Q: What does HSE06 give for Cr1 F6 Sr1 in No. 148?
A: The calculated electronic band gap is 3.22 eV.

Q: What does HSE06 give for C12H24N3O12Sm in No. 146 (remark: 4f levels left out)?
A: The calculated electronic band gap is 6.62 eV.

Task: estimate the HSE06 result for Br1 Np1 O2 in No. 11.
Answer: calculated electronic band gap 2.37 eV

Q: What does r2SCAN give for NiPd6Au2 in Fmmm?
A: The calculated electronic band gap is 0.00 eV.

Q: What does r2SCAN give for Ca1 N6 Ti4 in No. 63?
A: The calculated electronic band gap is 0.57 eV.

Q: What does r2SCAN give for Al1 Ca2 Ge3 Ni4 in No. 115?
A: The calculated electronic band gap is 0.00 eV.

Q: What does r2SCAN give for Sc12HfIn3 in P4/mmm?
A: The calculated electronic band gap is 0.00 eV.

Q: What does r²SCAN+rVV10 give for S2 Se1 Sr3 in No. 71?
A: The calculated electronic band gap is 2.70 eV.